Simulation summary

BiAsS3 (Pnma, #62), (100) surface plane, outermost layer S, subsurface As (out of AsS), S, S (out of AsS) and 2 Bi, from the bulk band edges
functional: HSE
electron affinity χ: 4.87 eV

rocksalt LiH, Li diffusion via vacancies, -1 charge state
functional: RPA+ on HSE06's orbitals
migration energy for a nearest-neighbour jump of 2.83 Å: 0.53 eV

TlAgTe (Pnma), (100) surface, ending in Te over Ag
functional: r2SCAN+rVV10
perpendicular relaxation of the outermost tellurium atoms away from the slab's central plane: 0.27 Å

Sn7La3 (Cmmm, #65), (010) surface plane, outermost layer Sn, subsurface La
functional: r²SCAN
isotropic part of the surface stress tensor (positive for tension): -2.0 N/m

MnB4O7 (Cmcm, #63), (010) surface plane, outermost layer O, subsurface 2 B, Mn, 4 O and 2 O, from the bulk band edges
functional: HSE
VBM depth below vacuum: 6.88 eV

ferroelectric LiNbO3 (R3c), In on Li's site
functional: DD-RSH-CAM
remark: further charges may be stable
ε(+2/+1) − E_v: 4.89 eV
E_c − ε(+2/+1): 1.32 eV

Ti7LiCs3O16 (P1, #1), O vacancy (V_{O}), site 1a at 0.15 0.44 0.23
functional: r2SCAN with HSE06 band edges
remark: further charges may be stable
ε(+2/+1) − E_v: 3.54 eV
E_c − ε(+2/+1): 1.02 eV

SnBe2GeP4 (I-4, #82), P vacancy (V_{P}), in the growth that favours it most
functional: r2SCAN with HSE06 band edges
formation energy with the Fermi level at midgap: 1.86 eV